Computed values

Task: estimate the HSE06 result for SrAl2H2 [#164].
Answer: theoretical E_g 0.00 eV

Task: estimate the HSE06 result for RuCu4 [#166].
Answer: min. optical phonon freq. at Γ (imag. as negative) 61.36 cm-1

Q: What does PET-OMat-S (machine-learned potential) give for Ca4GeAs [#123] (remark: without LO-TO splitting)?
A: The highest-frequency Γ mode without LO–TO splitting is 201 cm-1.

Q: What does PBEsol give for SrMg3S4 [#65]?
A: The ε_s is 18.9.

Task: estimate the r2SCAN result for Co4ZrTaSi4 [#65] (biaxial ε_∥ = +1.6%, (001) plane).
Answer: min. optical phonon freq. at Γ (imag. as negative) 98.54 cm-1

Q: What does rSCAN give for InAl3PSb3 [#160]?
A: The electron effective mass m* is 0.18 m_0.

Task: estimate the SG4 result for ordered Mg0.5Hg0.5S [#166].
Answer: electron effective mass m* 0.27 m_0

Q: What does HSE06 give for Ir2Bi2SeS [#4]?
A: The formation energy per atom is -0.40 eV per atom.

Task: estimate the r2SCAN result for Cd2Zn3S3Te2 [#160].
Answer: min. optical phonon freq. at Γ (imag. as negative) 26.00 cm-1

Q: What does PBEsol give for Mg3Sb2 [#164] (under uniaxial strain of +1% in the [0001] direction) (remark: doubtful: the gap is so narrow that the bands may be crossed or inverted)?
A: The theoretical E_g is 0.14 eV.
When unstrained Mg3Sb2 (hexagonal, P-3m1) is measured, the band gap is 0.82 eV.

Q: What does G0W0+BSE give for ZnHfN2 [#156] (10 GPa)?
A: The RI at 589 nm (incl. excitons) is 2.876.

Q: What does MACE-MPA-0 (machine-learned potential) give for CoAuSn [#139]?
A: The cell volume per atom is 17.6 Å^3/atom.

Task: estimate the HSE06+D3(BJ) result for TiSnTaSe6 [P3m1].
Answer: bulk modulus B 49 GPa

Task: estimate the HSE06 result for ScPdSn [#216].
Answer: formation energy per atom -0.96 eV per atom

Task: estimate the r2SCAN+rVV10 result for RbNiBiF6 [#143] (remark: doubtful: it relaxed to a cell whose proportions differ from the given one's by over 8%).
Answer: formation energy per atom -2.58 eV per atom

Task: estimate the PBEsol result for CaMn2As2 [#164] (remark: not the ground state).
Answer: cell volume per atom 18.1 Å^3/atom

Task: estimate the GW (G0W0 from r2SCAN) result for Pb2HfZrO6 [#1] (remark: doubtful: the cells may differ in a second way, such as a distortion that only some of them made, so their differences needn't come from the stated change).
Answer: theoretical E_g 3.33 eV

Q: What does rev-vdW-DF2 give for Rb2Na2HfTe4 [#21] (at the lattice parameters of Cs2Na2HfTe4)?
A: The theoretical lowest direct band-gap energy E_dir is 1.886 eV.

Task: estimate the r2SCAN result for Sc3In3GaN7 [R3m] (-1% biaxial strain in the (0001) plane).
Answer: E(ε) − E(0) 3.474 meV/atom and average in-plane normal stress (+ tensile, − compressive) -4.878 GPa

Task: estimate the HSEsol result for AgHg2AlTe4 [#121] (1.5 GPa) (remark: without LO-TO splitting).
Answer: highest-frequency Γ mode without LO–TO splitting 320 cm-1

Q: What does BEEF-vdW give for Fe2CoGe [#123]?
A: The min. optical phonon freq. at Γ (imag. as negative) is 151.0 cm-1.

Q: What does LDA give for LaTi2Zn [#123] (at the lattice parameters of LaSc2Zn)?
A: The average Fermi velocity is 1.616 10⁵ m/s.

Task: estimate the PBEsol result for Ga3PAs2 [#119] (biaxial ε_∥ = +2.4%, (001) plane).
Answer: E(ε) − E(0) 8.733 meV/atom and average in-plane normal stress (+ tensile, − compressive) 2.694 GPa

Task: estimate the MACE-MPA-0 (machine-learned potential) result for Y3PtNi2 [#123].
Answer: min. optical phonon freq. at Γ (imag. as negative) 47.74 cm-1